Computed values

According to PBE, the AgAlSeTe (010) surface (Cc, monoclinic) (13.2 Å thick film) has a surface energy γ of 0.2 J/m^2.
According to PBE, the (10-10) surface of RhCo (P63/mmc) (9.2 Å film) has a surface energy γ of 1.9 J/m^2.
According to PBE, the Al₂As₂GaP (010) surface (Imm2, orthorhombic) (12.0 Å thick film) has a surface energy γ of 0.7 J/m^2.
At the PW91 level, the cubic GeMg₂ (111) surface (14.7 Å thick film) (remark: doubtful: it includes the strain energy of another functional's geometry) shows a surface energy γ of 0.6 J/m^2.
According to PET-OMat-S (machine-learned potential), the C₂NbV (112̄0) surface (P6̄m2, hexagonal) (9.1 Å thick film) has a surface energy γ of 2.7 J/m^2.
At the PW91 level, the (11-20) surface of Ge4SiC3 (P3m1) (8.4 Å film) (remark: doubtful: it includes the strain energy of another functional's geometry) shows a surface energy γ of 0.8 J/m^2.
According to MACE-MPA-0 (machine-learned potential), the CsCl-type CoFe (110) surface (4.0 Å thick film) has a surface energy γ of 2.3 J/m^2.
At the PET-OMat-S (machine-learned potential) level, the NiRuSi₄ (101) surface (P4/mmm, tetragonal) (9.5 Å thick film) shows a surface energy γ of 1.1 J/m^2.
At the PBE+D3(BJ) level, the (111) surface of ceria (CeO2) (Fm-3m) (9.5 Å film) shows a surface energy γ of 1.0 J/m^2. Experimentally, CeO2 (Fm-3m) has a mean surface energy of 0.86 J/m² (surface enthalpy, hydrated surface, averaged over facets, calorimetry on nanoparticles).
At the PBEsol level, the IrRu (112̄0) surface (R3̄m, rhombohedral) (5.4 Å thick film) shows a surface energy γ of 3.4 J/m^2.
At the PBEsol level, the TaTi (010) surface (Cmmm, orthorhombic) (11.5 Å thick film) shows a surface energy γ of 2.3 J/m^2.
According to PBEsol, the MgO₂Zn (112̄0) surface (R3m, rhombohedral) (6.5 Å thick film) has a surface energy γ of 1.2 J/m^2.